First-principles data

| crystal | system | functional | remark | potential energy referenced to the undisturbed surface and a distant projectile [eV] |
|---|---|---|---|---|
| silicon (111) terminated atop every surface silicon atom by hydrogen, with 5.2 hydrogen per nm² exchanged for chlorine | one impact of a neutral 25 eV Ar atom, θ = 0°, impact point 0.1 Å from the uppermost Si atom, impact parameter 0.10 Å to an H at +1.5 Å and 0.10 Å to an Si at 0 Å relative to the top, Ts = 0 K, at the instant of maximum projectile force | DFT (r2SCAN) | not checked against measurements; one trajectory, not a mean | 7.42 |
| rearranged configuration of F- and NH-bearing amorphous Si3N4 | one impact of a neutral 50 eV Ar atom, polar angle 30° from the surface normal, flight line 0.63 Å from N 1.0 Å down from the top and 1.27 Å from H 0.8 Å down from the top, slab temperature 0 K, taken at the force maximum on the projectile | RPBE on r²SCAN geometries | not checked against measurements; one trajectory, not a mean; a learned potential made the glass | 14.24 |
| bare monoclinic HfO2(-111) | one impact of a neutral 50 eV Ar atom, incident at 55° from the normal, on a line that passes 1.49 Å from O 0.6 Å below the top and 0.70 Å from Hf 0.9 Å below the top, slab at 0 K, at the moment of the greatest force on the projectile | r²SCAN+rVV10 on r²SCAN geometries | not checked against measurements; one trajectory, not a mean | 26.27 |
| clean (100) surface of Si0.5Ge0.5 with a p(2×2) arrangement of buckled dimers | one impact of a neutral 15 eV Ar atom, incident along the normal, aimed at a point 0.1 Å from the highest Si atom, on a line that passes 0.10 Å from Si 0.9 Å below the top and 1.97 Å from Ge 3.1 Å below the top, slab at 0 K, at the moment of the greatest force on the projectile | r²SCAN+rVV10 on r²SCAN geometries | not checked against measurements; one trajectory, not a mean | 7.86 |